[Eliashberg theory (on r2SCAN's linear response, with PBEsol's spin-orbit correction)] NaTl₂Pb (space group I4/mmm): Sommerfeld coefficient γ in r2SCAN, with any correction for spin-orbit coupling = 7.55 mJ/(mol K²), superconducting temperature by anisotropic Eliashberg theory in r2SCAN, with any correction for spin-orbit coupling = 3.0 K, electron-phonon coupling λ in r2SCAN, with any correction for spin-orbit coupling = 1.06, superconducting temperature by isotropic Eliashberg theory in r2SCAN, with any correction for spin-orbit coupling = 3.0 K, spread of the superconducting gap over the Fermi surface in r2SCAN, with any correction for spin-orbit coupling = 18 %, London penetration depth without defects in r2SCAN, with any correction for spin-orbit coupling = 63 nm
[r2SCAN with the coupling to phonons] Sc2Ni3Be (space group R-3m), spin-orbit: if heavy: Sommerfeld coefficient γ in r2SCAN, with any correction for spin-orbit coupling = 10.24 mJ/(mol K²)
[Eliashberg theory (on r2SCAN's linear response, with PBEsol's spin-orbit correction)] TaMoB₂ (space group Amm2): Sommerfeld coefficient γ in r2SCAN, with any correction for spin-orbit coupling = 5.56 mJ/(mol K²), superconducting temperature by anisotropic Eliashberg theory in r2SCAN, with any correction for spin-orbit coupling = 3.7 K, electron-phonon coupling λ = 0.55, superconducting temperature by isotropic Eliashberg theory = 3.5 K, spread of the superconducting gap over the Fermi surface in r2SCAN, with any correction for spin-orbit coupling = 26 %, London penetration depth without defects in r2SCAN, with any correction for spin-orbit coupling = 42 nm
[r2SCAN with the coupling to phonons] NiSi₂ (space group Fm-3m): Sommerfeld coefficient γ in r2SCAN, with any correction for spin-orbit coupling = 2.44 mJ/(mol K²)
[r2SCAN with the coupling to phonons] Ca₂Rh₃Ge (space group R-3m): Sommerfeld coefficient γ in r2SCAN, with any correction for spin-orbit coupling = 9.37 mJ/(mol K²)
[r2SCAN with the coupling to phonons] Cu₇Ag (space group P4/mmm), spin-orbit: if heavy: Sommerfeld coefficient γ in r2SCAN, with any correction for spin-orbit coupling = 6.11 mJ/(mol K²)
[r2SCAN with the coupling to phonons] RuGa₁₂ (space group Im-3m): Sommerfeld coefficient γ in r2SCAN, with any correction for spin-orbit coupling = 11.65 mJ/(mol K²)
[Eliashberg theory (on r2SCAN's linear response, with PBEsol's spin-orbit correction)] HfZrW₄ (space group F-43m): Sommerfeld coefficient γ in r2SCAN, with any correction for spin-orbit coupling = 6.74 mJ/(mol K²), superconducting temperature by anisotropic Eliashberg theory in r2SCAN, with any correction for spin-orbit coupling = 0.0 K, electron-phonon coupling λ = 0.20, superconducting temperature by isotropic Eliashberg theory = 0.0 K, product of λ and the phonons' mean square energy in r2SCAN, with any correction for spin-orbit coupling = 72 meV², logarithmic mean energy of the phonons that couple in r2SCAN, with any correction for spin-orbit coupling = 17.5 meV